{"compound": "wurtzite GaN", "space_group": "P6₃mc", "system": "scandium–hydrogen defect pair (Sc_Ga–Hᵢ), charge +1, Cs symmetry, local vibrational mode: the 4th highest of 5, mostly of atoms other than the defect's H, in a phonon gap", "method": "r2SCAN meta-GGA", "remark": "its lab check passed, but had no case like this", "harmonic frequency shift on replacing the defect's hydrogen with deuterium [cm⁻¹]": -10.8, "harmonic H/D frequency ratio with the defect's H replaced by D": 1.022, "change in harmonic vibrational frequency upon ¹⁵N labeling of one ¹⁴N located 1.02 Å from the H of the defect [cm⁻¹]": -10.9}
{"compound": "4H-SiC", "system": "aluminum–oxygen defect pair (Al_Si–Oᵢ), 4H polytype, charge -1, Cs symmetry, local vibrational mode: the only one, an asymmetric C-O-Si stretch", "method": "r2SCAN meta-GGA", "Δω_harm (¹⁶O → ¹⁸O at the defect O) [cm⁻¹]": -45.3, "change in harmonic vibrational frequency when carbon-13 replaces one carbon-12 atom 1.42 Å from the defect's oxygen [cm⁻¹]": -12.1}
{"compound": "bixbyite In₂O₃", "space_group": "Ia3̄", "system": "carbon–molybdenum defect pair (C_O–Mo_In), charge +3, C1 symmetry, local vibrational mode: the highest of 2, an asymmetric O-C-Mo stretch", "method": "r2SCAN meta-GGA", "remark": "its lab check passed, but had no case like this", "harmonic isotopic shift Δν relative to ¹²C on ¹³C labeling of the defect's C atom [cm⁻¹]": -36.8, "¹⁶O → ¹⁸O isotope shift of the harmonic frequency for an O atom 1.33 Å from the defect C atom [cm⁻¹]": -17.6}
{"compound": "β-Si₃N₄", "system": "carbon–hafnium defect pair (C_Si–Hf_Si), charge 0, C1 but nearly Cs symmetry, local vibrational mode: the highest of 2, mainly a stretch of N-C", "method": "r2SCAN meta-GGA", "harmonic isotopic shift Δν relative to ¹²C on ¹³C labeling of the defect's C atom [cm⁻¹]": -30.3, "change in harmonic vibrational frequency upon ¹⁵N labeling of one ¹⁴N located 1.35 Å from the C of the defect [cm⁻¹]": -13.5}
{"compound": "alpha-Al₂O₃", "system": "chlorine–oxygen defect pair (Cl_O–Oᵢ), charge +1, C1 symmetry, local vibrational mode: the only one, mainly a stretch of O-O", "method": "r2SCAN meta-GGA", "remark": "its lab check passed, but had no case like this; the structure may be metastable in r2SCAN", "Δω_harm (¹⁶O → ¹⁸O at the defect O) [cm⁻¹]": -30.9, "harmonic ¹⁶O → ¹⁸O isotope shift for an O atom 1.42 Å from the defect O atom [cm⁻¹]": -28.8}
{"compound": "diamond cubic Si", "space_group": "Fd3̄m", "system": "antimony–nitrogen defect pair (Sb_Si–Nᵢ), charge +1, Cs symmetry, local vibrational mode: the 2nd highest of 2", "method": "r2SCAN meta-GGA", "isotopic shift in harmonic frequency on replacing the defect's ¹⁴N with ¹⁵N [cm⁻¹]": -19.7}
{"compound": "m-ZrO₂", "system": "lanthanum–hydrogen defect pair (La_Zr–Hᵢ), charge 0, C1 symmetry, local vibrational mode: the 2nd highest of 2, a bend or wag of H across its bond to O", "method": "r2SCAN meta-GGA", "remark": "the structure may be metastable in r2SCAN", "¹⁶O → ¹⁸O isotope shift of the harmonic frequency for an O atom 0.98 Å from the defect H atom [cm⁻¹]": -1.2}
{"compound": "α-quartz SiO₂", "space_group": "P3₂21", "system": "hydrogen–oxygen defect pair (Hᵢ–Oᵢ), charge 0, C1 symmetry, local vibrational mode: the highest of 2, mainly a stretch of O-H", "method": "r2SCAN meta-GGA", "harmonic frequency shift on replacing the defect's hydrogen with deuterium [cm⁻¹]": -960.6, "harmonic H/D frequency ratio with the defect's H replaced by D": 1.372, "Δω_harm (¹⁶O → ¹⁸O at the defect O) [cm⁻¹]": -11.9}
{"compound": "baddeleyite-type HfO₂", "system": "interstitial nitrogen atom, charge +1, C1 symmetry, local vibrational mode: the only one", "method": "r2SCAN meta-GGA", "remark": "its lab check passed, but had no case like this", "isotopic shift in harmonic frequency on replacing the defect's ¹⁴N with ¹⁵N [cm⁻¹]": -14.5, "¹⁶O → ¹⁸O isotope shift of the harmonic frequency for an O atom 1.46 Å from the defect N atom [cm⁻¹]": -15.1}
{"compound": "zinc-blende Si₀.₅Ge₀.₅", "system": "germanium-site boron, an ordered alloy, charge -1, Td symmetry, local vibrational mode: the 2nd highest of 2, 3-fold degenerate, in a phonon gap", "method": "r2SCAN meta-GGA", "remark": "its lab check passed, but had no case like this", "¹¹B→¹⁰B isotope shift of the harmonic frequency for the defect's B atom [cm⁻¹]": 1.7}
{"compound": "InGaZnO4", "space_group": "P2/m", "system": "Li on Zn's site next to Si on Ga's site, Ga and Zn ordered in rows, charge 0, C1 symmetry, local vibrational mode: the highest of 4", "method": "r2SCAN meta-GGA", "remark": "its lab check passed, but had no case like this", "harmonic vibrational frequency shift on substituting ³⁰Si for the defect's ²⁸Si [cm⁻¹]": -13.0}
{"compound": "Hf1 O4 Si1", "space_group": "I4₁/amd", "system": "phosphorus–hydrogen defect pair (P_Si–Hᵢ), charge 0, Cs symmetry, local vibrational mode: the highest of 6, mainly a stretch of P-H", "method": "r2SCAN meta-GGA", "remark": "rough, as the stretch pulls hard on its neighbours", "harmonic frequency shift on replacing the defect's hydrogen with deuterium [cm⁻¹]": -744.2, "harmonic H/D frequency ratio with the defect's H replaced by D": 1.397}
{"compound": "2H-WS₂", "space_group": "P6₃/mmc", "system": "interstitial hydrogen atom, 2H polytype, at the measured lattice, charge -1, Cs symmetry, local vibrational mode: the highest of 4, mainly a stretch of S-H", "method": "r2SCAN meta-GGA", "remark": "rough, as the stretch pulls hard on its neighbours", "harmonic frequency shift on replacing the defect's hydrogen with deuterium [cm⁻¹]": -435.4, "harmonic H/D frequency ratio with the defect's H replaced by D": 1.402}
{"compound": "zinc-blende InP", "space_group": "F-43m", "system": "interstitial H, charge +1, C3v symmetry, local vibrational mode: the 4th highest of 4 found about its light atoms, mostly of atoms other than the defect's H, in a phonon gap", "method": "r2SCAN meta-GGA", "remark": "its lab check passed, but had no case like this; further local modes may be missing", "harmonic frequency shift on replacing the defect's hydrogen with deuterium [cm⁻¹]": -2.6, "harmonic H/D frequency ratio with the defect's H replaced by D": 1.011}
{"compound": "zinc-blende AlAs", "space_group": "F4̄3m", "system": "interstitial hydrogen atom, charge -1, C2v symmetry, local vibrational mode: the highest of 4", "method": "r2SCAN meta-GGA", "remark": "the cell may be too small", "harmonic frequency shift on replacing the defect's hydrogen with deuterium [cm⁻¹]": -327.6, "harmonic H/D frequency ratio with the defect's H replaced by D": 1.409}
{"compound": "diamond-cubic Ge", "system": "oxygen on a lattice site, at the measured lattice, charge -2, Cs symmetry, local vibrational mode: the highest of 2, an asymmetric Ge-O-Ge stretch", "method": "r2SCAN meta-GGA", "Δω_harm (¹⁶O → ¹⁸O at the defect O) [cm⁻¹]": -35.5}
{"compound": "wurtzite ZnO", "system": "interstitial nitrogen atom, charge 0, Cs symmetry, local vibrational mode: the highest of 3, mainly a stretch of O-N", "method": "r2SCAN meta-GGA", "remark": "its lab check passed, but had no case like this", "isotopic shift in harmonic frequency on replacing the defect's ¹⁴N with ¹⁵N [cm⁻¹]": -20.3, "¹⁶O → ¹⁸O isotope shift of the harmonic frequency for an O atom 1.37 Å from the defect N atom [cm⁻¹]": -27.5}
{"compound": "zinc-blende GaAs", "system": "silicon–hydrogen defect pair (Si_As–Hᵢ), charge 0, nearly C3v symmetry, local vibrational mode: the 6th highest of 6, shared by the defect's H and Si", "method": "r2SCAN meta-GGA", "harmonic vibrational frequency shift on substituting ³⁰Si for the defect's ²⁸Si [cm⁻¹]": -1.6}
{"compound": "CuAu-I ordered In₀.₅Ga₀.₅As", "system": "interstitial hydrogen atom, In and Ga in alternate (001) planes (the real alloy is mostly random), charge +1, Cs symmetry, local vibrational mode: the 2nd highest of 3, a bend or wag of H across its bond to As", "method": "r2SCAN meta-GGA", "remark": "less sure, as it changed much in a smaller cell", "harmonic frequency shift on replacing the defect's hydrogen with deuterium [cm⁻¹]": -126.1, "harmonic H/D frequency ratio with the defect's H replaced by D": 1.374}
{"compound": "zinc-blende ZnSe", "space_group": "F-43m", "system": "vacancy of Se next to interstitial H, charge +1, C2v symmetry, local vibrational mode: the highest of 3, an asymmetric Zn-H-Zn stretch", "method": "r2SCAN meta-GGA", "remark": "rough, as the stretch pulls hard on its neighbours", "harmonic frequency shift on replacing the defect's hydrogen with deuterium [cm⁻¹]": -335.0, "harmonic H/D frequency ratio with the defect's H replaced by D": 1.411}